formula  space group  system  theory  remark  result
Al0.25Ga0.75N coherently grown on (0001)-oriented GaN  -  Al atom (bonded to 3 N at 1.87 to 1.90 Å; 1.9 Å from the defect's centre; 6.2 Å into the Al0.25Ga0.75N from the interface at the N face (000-1) of GaN) at an N vacancy (charge 0; spin moment 1 μB; 6.1 Å into the Al0.25Ga0.75N from the interface at the Ga face (0001) of GaN) in a stack  HSE06 ΔSCF  atoms' shifts narrowly missed their lab check; one small model of the interface; the alloy is an ordered stand-in; the mean of any spin-split line; includes a move of the unpaired electrons, which photoemission may not show; the frozen core made Al's shifts 12% off in test molecules  E_B(Al 2p) − ⟨E_B⟩(Al 2p inside defect-free Al0.25Ga0.75N) 0.01 eV
amorphous Al2O3 on amorphous In3GaZn2O8  -  Al atom (bonded to 4 O at 1.72 to 1.87 Å; 2.0 Å from the defect's centre; 0.8 Å into the amorphous Al2O3 from the interface) at an O vacancy (charge +2; 0.6 Å into the amorphous In3GaZn2O8 from the interface) in a stack  HSE06 ΔSCF  atoms' shifts narrowly missed their lab check; one small model of the interface; includes a wider rearrangement of the stack; atoms move off their sites; the frozen core made Al's shifts 12% off in test molecules  Al 2p CLS vs. mean BE inside defect-free a-Al2O3 1.18 eV
Al2O3 layer on the 4H-SiC(0001) surface  -  Al atom (bonded to 2 O at 1.77 to 1.79 Å, 1 C at 1.97 Å and 1 Al at 2.59 Å; 2.0 Å from the defect's centre; 1.1 Å into the amorphous Al2O3 from the interface at the C face (000-1) of 4H-SiC) at an O vacancy (charge -1; spin moment 1 μB; 1.8 Å into the amorphous Al2O3 from the interface at the C face (000-1) of 4H-SiC) in a stack  HSE06 ΔSCF  atoms' shifts narrowly missed their lab check; one small model of the interface; the mean of any spin-split line; the frozen core made Al's shifts 12% off in test molecules  change in the same atom's Al 2p binding energy on introducing the defect -1.49 eV
α-Al2O3  -  (Si_Al + N_O) complex, charge -2, atom: Al with 5 O at 1.77 to 2.13 Å and 1 N at 1.91 Å, 1.9 Å from the defect  HSE06 ΔSCF on r2SCAN geometries  such values missed their lab check, which had only other elements  Al 2p binding energy shift with respect to the pristine bulk -1.38 eV
amorphous Al2O3 sandwiched between W(110) electrodes with 6.2 additional O atoms/nm²  -  Al atom (bonded to 5 O at 1.81 to 1.95 Å; bonded to the added O; 3.0 Å into the amorphous Al2O3 from the electrode's outer plane) at interstitial O (1.3 Å outside the electrode's outer plane) in a stack  r2SCAN ΔSCF  atoms' shifts narrowly missed their lab check; one small model of the interface; the stack has a lower, rebuilt form; the shift's zero is unsure by a few tenths of an eV; the frozen core made Al's shifts 12% off in test molecules  Al 2p binding energy shift with respect to the average in defect-free amorphous Al2O3 at 3–5.5 Å from the metal -0.02 eV
amorphous Al2O3 sandwiched between Mo(110) electrodes with 6.2 additional O atoms/nm²  -  Al atom (bonded to 4 O at 1.77 to 1.88 Å; 2.6 Å from the defect's centre; 2.5 Å into the amorphous Al2O3 from the electrode's outer plane) at H on O's site (1.0 Å outside the electrode's outer plane) in a stack  PBEsol ΔSCF on r2SCAN geometries  atoms' shifts narrowly missed their lab check; one small model of the interface; the stack has a lower, rebuilt form; the frozen core made Al's shifts 12% off in test molecules  change in the same atom's Al 2p binding energy on introducing the defect -0.14 eV; Al 2p ΔBE, initial-state part (with defect minus without, same atom) 0.05 eV; Al 2p chemical shift due to final-state effects, relative to the same atom in the defect-free system -0.19 eV
Al2O3/As-terminated In0.5Ga0.5As(001)  -  Al atom (bonded to 5 O at 1.78 to 1.98 Å; bonded to the added O; 1.6 Å into the amorphous Al2O3 from the interface) at an As dangling bond (backed by one Al, one Ga and one In) with added OH (charge 0; 0.6 Å into the In0.5Ga0.5As from the interface) in a stack  PBEsol ΔSCF on HSE06 geometries  atoms' shifts narrowly missed their lab check; one small model of the interface; the alloy is an ordered stand-in; the frozen core made Al's shifts 12% off in test molecules  change in the same atom's Al 2p binding energy on introducing the defect 0.32 eV; Al 2p ΔBE, initial-state part (with defect minus without, same atom) -0.12 eV; Al 2p chemical shift due to final-state effects, relative to the same atom in the defect-free system 0.44 eV
monoclinic HfO2  P2_1/c  (Cu_i + Al_Hf) complex, charge -2, atom: Al with 5 O at 1.86 to 1.99 Å and 1 Cu at 2.56 Å, part of the defect  HSE06 ΔSCF on r2SCAN geometries  such values missed their lab check, which had only other elements  Al 2p BE shift referenced to the aluminum-on-hafnium defect with charge -1 -0.20 eV
zinc-blende ZnSe  F-43m  Al on Zn's site next to In on Zn's site, charge 0, atom: Al with 4 Se at 2.45 to 2.58 Å and 1 In at 2.76 Å, part of the defect  r2SCAN ΔSCF  such values missed their lab check, which had only other elements  Al 2p BE shift referenced to the aluminum-on-zinc defect with charge +1 -0.81 eV; initial-state Al 2p binding-energy shift with respect to the Al_Zn defect with charge +1 -0.56 eV; final-state screening term in ΔE_B(Al 2p) relative to Al_Zn(q = +1) -0.25 eV
amorphous Al2O3 on an amorphous InGaZnO4 substrate  -  Al atom (bonded to 4 O at 1.76 to 1.86 Å and 1 F at 1.91 Å; bonded to the added F; 0.2 Å into the amorphous InGaZnO4 from the interface) at an O vacancy with added F (charge +1; 0.7 Å into the amorphous Al2O3 from the interface) in a stack  r2SCAN ΔSCF on HSE06 geometries  atoms' shifts narrowly missed their lab check; one small model of the interface; includes a wider rearrangement of the stack; the frozen core made Al's shifts 12% off in test molecules  change in the same atom's Al 2p binding energy on introducing the defect 0.60 eV
SiO2 on the polar faces of Al0.25Ga0.75N  -  Al atom (bonded to 1 O at 1.81 Å and 3 N at 1.90 to 1.93 Å; bonded to the added O; 1.3 Å into the Al0.25Ga0.75N from the interface at the N face (000-1) of Al0.25Ga0.75N) at an N dangling bond (backed by two Al and one Ga) with O in place of the N (charge 0; 1.0 Å into the Al0.25Ga0.75N from the interface at the N face (000-1) of Al0.25Ga0.75N) in a stack  PBEsol ΔSCF on HSE06 geometries  atoms' shifts narrowly missed their lab check; one small model of the interface; the frozen core made Al's shifts 12% off in test molecules  change in the same atom's Al 2p binding energy on introducing the defect 0.30 eV; Al 2p ΔBE, initial-state part (with defect minus without, same atom) 0.24 eV; Al 2p chemical shift due to final-state effects, relative to the same atom in the defect-free system 0.06 eV
diamond-cubic Ge  Fd-3m  (Sb_Ge + Al_Ge) complex, at the measured lattice, charge 0, atom: Al with 3 Ge at 2.43 Å and 1 Sb at 2.63 Å, part of the defect  r2SCAN ΔSCF  such values missed their lab check, which had only other elements; one k-point can split like atoms by about 0.3 eV  Al 2p BE shift referenced to the aluminum-on-germanium defect with charge -1 0.45 eV; initial-state Al 2p binding-energy shift with respect to the Al_Ge defect with charge -1 0.44 eV; final-state screening term in ΔE_B(Al 2p) relative to Al_Ge(q = -1) 0.01 eV